Calculated properties

When monoclinic Co6Rh [C2/m] is calculated with PBEsol, the net moment is 1.49 μB/atom.

We ran HSE06 on BaPrAlO4 [Cmcm] and found that its net moment is 0.29 μB/atom.

We ran r²SCAN+SOC on hexagonal OV [P-62m] (remark: doubtful: the run may have ended in a false, metastable or unconverged electronic or spin state) and found that its net moment is 0.51 μB/atom.

We ran HISS on monoclinic Mn3Pt5 [P2/m] ((001) in-plane biaxial strain of +1%) and found that its net moment is 0.00 μB/atom.

We ran r2SCAN on RhNi4 [I4/mmm] (-1% biaxial strain in the (001) plane) and found that its net moment is 0.79 μB/atom.

We ran HSE06 on cubic AuMo2Se4 [Fd-3m] (remark: not the ground state) and found that its net moment is 0.71 μB/atom.

When KRhAu3C6N6 [P312] is calculated with LDA, the net moment is 0.05 μB/atom.

When UNCl [P4/nmm] (+1% uniaxial strain along [001]) is calculated with PBEsol, the net moment is 0.67 μB/atom.

When orthorhombic Ag3Co2InRu4 [Amm2] (lattice fixed to that of Co2InAg3Cu4) is calculated with r2SCAN, the net moment is 0.90 μB/atom.

We ran LDA on tetragonal Ga6MoNb [P4/mmm] and found that its net moment is 0.03 μB/atom.

We ran HSEsol on cubic ordered PuSe0.25S0.75 [Pm-3m] ((001) in-plane biaxial strain of +1.6%) and found that its net moment is 2.94 μB/atom.

We ran PBEsol on monoclinic FeMnO3 [P21/m] (at 8 gigapascals) and found that its net moment is 1.40 μB/atom.